DD-r2SCANH gives AlGeO3 (P-31m) (at 5 GPa) a calculated Eg of 6.89 eV.
HSE06 gives ZnTiGa2 (P4/mmm) an enthalpy of formation of -0.41 eV/atom.
HSE06 gives CaO₈P₂Sn (C2/m, #12) a calculated minimum vertical band gap of 5.717 eV.
LDA gives AlGeTe₃ (P-31m, #162) (at the lattice parameters of AlSiTe₃) a lowest ω_opt(Γ) (< 0 if imaginary) of 56.80 cm^-1.
r2SCAN0 predicts that Bi₂MgSr₂ (Cmc2₁, #36) has an average volume per atom of 35.6 Å³/atom.
r2SCAN predicts that Al₂InN₄Sc (P-4m2, #115) ((100) biaxial strain, ε = +1.2%) has a ΔE vs. the undeformed cell of 3.821 meV/atom and a mean in-plane stress (negative in compression) of 4.162 GPa.
DD-PBE0 gives Al₆N₅P (P31m, #157) ((0001) biaxial strain, ε = +1.2%) a calculated minimum vertical band gap of 4.522 eV.
LDA gives In₂Se (indium(I) selenide) (P-3m1, #164) (remark: without LO-TO splitting) a top zone-centre optical mode of 138 cm^-1.
r2SCAN predicts that HgMgO₂ (R-3m, #166) (remark: without LO-TO splitting) has a top zone-centre optical mode of 679 cm^-1.
r2SCANh predicts that Sr2HfZrO6 (Pm) has a calculated minimum vertical band gap of 4.966 eV.
PBEsol predicts that Al2GeTe (I-42d) has a lowest ω_opt(Γ) (< 0 if imaginary) of 65.89 cm^-1.
r2SCAN+rVV10 gives HgNa₄Sb₂ (R-3m, #166) a calculated Eg of 0.99 eV.
HSE06 gives AsGeOs₂Y (I4mm, #107) an average volume per atom of 17.5 Å³/atom.
rev-vdW-DF2 gives TaAu2Al (P63/mmc) a density of states within about 0.2 eV of the Fermi energy of 0.497 states/eV per atom.
r2SCAN predicts that Co₂MnZn₄ (R-3m, #166) (at the lattice parameters of MnCo₂Al₄) has a calculated Eg of 0.00 eV.
HISS predicts that Al₂NP (Pmn2₁, #31) has a calculated Eg of 1.48 eV.
PET-OMat-S (machine-learned potential) predicts that As₄Ge₃ (P-43m, #215) has an enthalpy of formation of 0.01 eV/atom.
MACE-MPA-0+D3(BJ) (machine-learned potential) gives S₆Sn₂Zr (R-3, #148) a lowest ω_opt(Γ) (< 0 if imaginary) of 49.58 cm^-1.
r2SCAN gives Ni2Ga2Ge (C2/m) a calculated Eg of 0.00 eV.
HSE06 predicts that CuLa₂Si (Pmmm, #47) (remark: without LO-TO splitting) has a top zone-centre optical mode of 229 cm^-1.
r2SCAN gives SrCd5Se6 (C2/m) a mean Cd–neighbor distance (6 nearest neighbors) of 2.869 Å.
GFN1-xTB (tight binding) predicts that Mo₃S₄SeTe (Cm, #8) (remark: doubtful: it relaxed to a cell whose proportions differ from the given one's by over 8%) has an effective mass of electrons of 1.00 m_e.
Experimentally, unstrained CdS (hexagonal, P63mc) has a thermal conductivity of 15.9 W/(m K) (single crystal, 298 K). PET-OMat-S (machine-learned potential) predicts that zinc-blende cadmium sulfide (F-43m, #216) ([110], [001] shear strain component = +1.5%) has a κl,avg (300 K) of 16.92 W m⁻¹ K⁻¹ and a mean κ_lat of the monoisotopic crystal at room temperature of 17.77 W m⁻¹ K⁻¹.
HSE06 predicts that AsCdGaTe (R3m, #160) has a calculated Eg of 0.00 eV.